We ran ωB97M-V without VV10//ωB97X-D3(BJ) on gaseous TaOI2 (name: diiodooxotantalum) and found that its dipole moment μ is 1.93 D.

We ran PBE0-D3(BJ) on gaseous Al(N(CH3)2)Br2 and found that its molecular dipole moment is 2.14 D, its E_HOMO is -6.85 eV, its computed E_LUMO − E_HOMO is 5.82 eV, its zero-point vibrational energy is 223.7 kJ mol⁻¹ and its Sm° (T = 298 K) is 399 J/(mol K).

We ran ωB97M-V without VV10//ωB97X-D3(BJ) on gaseous CF3O (name: trifluoromethoxy radical) and found that its dipole moment μ is 0.02 D.

We ran ωB97M-V without VV10//ωB97X-D3(BJ) on gaseous AsS2 (name: arsenic disulfide) and found that its dipole moment μ is 0.88 D.

We ran ωB97M-V without VV10//ωB97X-D3(BJ) on gaseous WCl(OH) (name: chloro(hydroxo)tungsten) (remark: a ground state's spin is unsure) and found that its dipole moment μ is 2.75 D.

When gaseous Ti(SiH3)I3 is calculated with ωB97X-D3(BJ), the μ is 0.22 D.

We ran ωB97M-V without VV10//ωB97X-D3(BJ) on gaseous HfCl2Br2 (name: dibromodichlorohafnium) and found that its dipole moment μ is 0.13 D.

We ran PBE0-D3(BJ) on gaseous CuCl(C2H4) and found that its molecular dipole moment is 5.90 D, its E_HOMO is -7.40 eV, its computed ΔE_HOMO-LUMO is 5.39 eV, its ZPVE is 143.8 kJ mol⁻¹, its standard-state entropy at 298 K is 315 J/(mol K) and its ω of the strongest IR band (harmonic) is 333 cm-1.

We ran ωB97M-V without VV10//ωB97X-D3(BJ) on gaseous RuMeF3 (name: trifluoro(methyl)ruthenium) (remark: a ground state's spin is unsure) and found that its dipole moment μ is 2.61 D.

We ran ωB97M-V without VV10//ωB97X-D3(BJ) on gaseous VH2 (name: vanadium dihydride) and found that its dipole moment μ is 3.41 D.

We ran ωB97M-V without VV10//ωB97X-D3(BJ) on gaseous W(NH2)3 (name: triamidotungsten) and found that its dipole moment μ is 0.00 D.

When a two-atom system of uncharged H and Ag in free space (lowest electronic state found, positive when Ag carries the partial positive charge) is calculated with scalar-relativistic r²SCAN, the dipole moment function μ(R) at R = 0.05 Å is 0.31 D, the dipole moment function μ(R) at R = 0.07 Å is 0.34 D, the dipole moment function μ(R) at R = 0.1 Å is 0.42 D, the dipole moment function μ(R) at R = 0.125 Å is 0.47 D, the dipole moment function μ(R) at R = 0.15 Å is 0.49 D and the dipole moment function μ(R) at R = 0.2 Å is 0.49 D.